First-principles data

We ran Boltzmann equation in PET-MAD, on a structure that the potential relaxed and DFT didn't on CsSrBi (space group #129) (temperature: 300) and found that its fractional contribution of the wave-like channel to κph at T = 300 K from the BTE using a machine-learning potential (MLP) is 3 %, its proportion of heat-carrying phonon scattering due to 4-phonon interactions at 300 K (Peierls-Boltzmann equation, machine-learning force field) is 11 % and its mean free path above which phonons carry half of the heat at 300 K (Boltzmann transport, machine-learned potential) is 11.3 nm. We ran r²SCAN on BaTl₄ (space group #12) and found that its density is 9.81 g/cc, its energy above the convex hull of competing phases is 3 meV/atom, its cohesive energy Ec is 2.39 eV atom⁻¹ and its electronic density of states at the Fermi level N(EF) is 0.40 per eV per atom. When NiPS₄ (space group #2) is calculated with r²SCAN, the average volume per atom is 20.6 A^3/atom. We ran isotropic Eliashberg theory in PBEsol on RaSr (space group #221) and found that its superconducting Tc within the isotropic approximation to Eliashberg theory is 0.0 K. When Ba4TiSn3O12 (space group Im-3m) is calculated with a calculation of effective masses (r²SCAN on HSE06's structure, without spin-orbit coupling), the effective hole mass mh* along the direction of smallest mass is 2.08 m_e, the highest hole effective mass in any crystal direction is 2.08 m_e, the vertical energy spacing from the valence band edge to the next band below is 0.00 eV, the minimum CB to CB+1 separation ΔE_min around the CBM is 0.47 eV, the closest approach in energy of the top valence band to the next lower band around the VBM is 0.00 eV and the energy separation between the CBM and the opposite-spin conduction band edge is 0.00 eV. When Pd₃Tl₂S₂ (space group #166) is calculated with PBEsol, quasi-harmonic to first order, the mean linear thermal expansivity at 300 K calculated with the PBEsol functional is 19.0 ×10⁻⁶ K⁻¹ and the thermodynamic Gruneisen parameter γth from PBEsol at T = 300 K is 1.87. We ran r²SCAN, for the best-conducting or the mean polarisation on Pt5GeP (space group P4/mmm) and found that its first plasmon energy Ep (best-conducting or mean polarisation) is 19.11 eV. We ran r²SCAN+rVV10 on Li₂PbBi₂ (space group #107) and found that its heat of formation is -0.26 eV atom⁻¹. We ran r²SCAN on LiMg₂In₂ (space group #65) and found that its net magnetization is 0.00 Bohr magnetons per atom. When ZnAl₃HfN₅ (space group #160) is calculated with an independent-particle absorption spectrum (r²SCAN+rVV10, shifted to HSE06's gap), the high-frequency dielectric constant ε∞ in the independent-particle approximation is 5.78, the independent-particle birefringence Δn in the long-wavelength limit is 0.031, the n(0) (IPA) is 2.40 and the calculated absorption onset offset E_onset − Eg is 0.00 eV. In experiments on NaNbO3 (Pbcm), the static permittivity is 209 (approximate value). We ran r²SCAN on N-phase NaNbO₃ and found that its low-frequency dielectric constant is 39.9. When CsSeO₂F (space group #11) is calculated with r²SCAN+rVV10, the density is 4.00 g/cc, the energy above the convex hull of competing phases is -10 meV/atom and the cohesive energy Ec is 3.71 eV atom⁻¹. We ran PBEsol on CaSnH (space group P4/nmm) and found that its average volume per atom is 19.6 A^3/atom. When NaHF₂ (space group #140) is calculated with HSE06, the calculated minimum direct band gap is 9.49 eV. We ran PBEsol on Pd₂PtH₂ (space group #119) and found that its density is 13.17 g/cc and its electronic density of states at the Fermi level N(EF) is 0.274 per eV per atom. We ran r²SCAN on NdTaO₄ (space group #36) and found that its density is 8.05 g/cc and its energy above the convex hull of competing phases is 44 meV/atom. When SrRhPdH₃ (space group #107) is calculated with PBEsol, the density is 7.40 g/cc and the electronic density of states at the Fermi level N(EF) is 0.43 per eV per atom. We ran r²SCAN on spinel MgRh₂O₄ and found that its lattice thermal conductivity along the most conductive direction at 300 K (BTE, r2SCAN) is 55.59 W/m·K, its MFP below which phonons contribute 50% of κ_lat at 300 K (r²SCAN, BTE) is 206.9 nm, its r2SCAN-BTE orientationally averaged lattice thermal conductivity at 300 K in the isotopically pure limit is 56.20 W/m·K and its proportion of heat-carrying phonon scattering due to four-phonon interactions in an r2SCAN BTE calculation at 300 K is 3 %. When Ca₂Cu (space group #62) is calculated with r²SCAN+rVV10, for the best-conducting or the mean polarisation, the first plasmon energy Ep (best-conducting or mean polarisation) is 9.18 eV. We ran HSE06 on Na₃VSeS₃ (space group #4) and found that its calculated E_gap is 1.79 eV. When Sr2Pb2BrCl7 (space group Pm) is calculated with r²SCAN+rVV10, the average volume per atom is 26.3 A^3/atom. We ran r²SCAN, from the optical spectrum on LiHfPd2 (space group Fm-3m) and found that its free-carrier plasma frequency ωp is 6.67 eV. We ran r²SCAN on ThIr (space group #63) and found that its density is 15.02 g/cc, its energy above the convex hull of competing phases is -181 meV/atom, its cohesive energy Ec is 7.62 eV atom⁻¹ and its electronic density of states at the Fermi level N(EF) is 0.59 per eV per atom. When Th₃Tl₅ (space group #63) is calculated with r²SCAN+rVV10, the density is 12.73 g/cc, the energy above the convex hull of competing phases is -12 meV/atom, the cohesive energy Ec is 4.13 eV atom⁻¹ and the electronic density of states at the Fermi level N(EF) is 0.52 per eV per atom.